r2SCAN+rVV10 run on Te3SeO8 in P-1 finished: energy of exfoliation = 27.5 meV/Å², exfoliation energy excluding the vdW contribution = 10.8 meV/Å²
r2SCAN run on Zr2Fe3Si in P63/mmc finished: crystallographic density Dx = 7.17 g cm⁻³, decomposition energy (negative if stable) = -4 meV per atom, cohesive energy = 5.46 eV per atom, D(EF) = 0.43 per eV per atom
r2SCAN run on Cu9Al27BiAs17Se18 in Pmm2, (100) surface finished: valence band maximum below the vacuum level = 4.80 eV
r2SCAN run on TiMnBe4 (110) in F-43m finished: γ_surf = 2.83 J/m2